According to SCAN, zinc-blende mercury(II) selenide [F-43m] has a zone-center TO phonon frequency of 109 cm^-1. Experimentally, it has a zone-centre TO phonon of 130 cm⁻¹.
At the AM05 level, c-boron monoarsenide shows a zone-center TO phonon frequency of 691 cm^-1. Measurements on it find a zone-centre TO phonon of 704 cm⁻¹ (zincblende, 11B-dominated mode in natural-isotope BAs, no LO-TO splitting observed, Raman spectroscopy).
According to HSEsol, rock-salt burnt lime [Fm-3m] has a zone-center TO phonon frequency of 291 cm^-1. Experiment gives it a zone-centre TO phonon of 8.8 THz, or 294 cm⁻¹ (rock salt, 293 K, inelastic neutron scattering).
At the vdW-DF-cx level, CsCl-type CsI [Pm-3m] shows a zone-center TO phonon frequency of 63.2 cm^-1. Experimentally, it has a zone-centre TO phonon of 64 cm⁻¹.
At the HSE06+D3 level, wurtzite beryllium monoxide [P6<sub>3</sub>mc] (remark: the highest polar mode's) shows a zone-center TO phonon frequency of 768 cm^-1. In experiments on BeO (P63mc), the zone-centre TO phonon is 684 cm⁻¹ (wurtzite, single crystal, A1).
According to vdW-DF3-opt2, cadmium monoxide [Fm-3m] has a zone-center TO phonon frequency of 253 cm^-1. As measured, CdO (Fm-3m) has a zone-centre TO phonon of 32.5 meV.
At the B3LYP level, rock-salt cobaltous oxide [Fm-3m] shows a zone-center TO phonon frequency of 315 cm^-1. Experimentally, it has a zone-centre TO phonon of 349 cm⁻¹ (infrared).
At the AM05 level, zinc-blende gallium monoarsenide [F-43m] shows a zone-center TO phonon frequency of 261 cm^-1. Experiment gives it a zone-centre TO phonon of 268.7 cm⁻¹.
According to r²SCAN+U, cubic cobaltosic oxide (remark: the highest polar mode's) has a zone-center TO phonon frequency of 673 cm^-1.
At the r²SCAN+D4 level, rock-salt MnO [Fm-3m] shows a zone-center TO phonon frequency of 239 cm^-1. Experiment gives it a zone-centre TO phonon of 262 cm⁻¹ (rocksalt, 298 K, IR reflectance).
At the BEEF-vdW level, rock-salt calcium monosulfide shows a zone-center TO phonon frequency of 206 cm^-1. As measured, it has a zone-centre TO phonon of 229 cm⁻¹.
At the r2SCAN meta-GGA level, tricopper nitride [Pm-3m] (remark: the highest polar mode's) shows a zone-center TO phonon frequency of 668 cm^-1.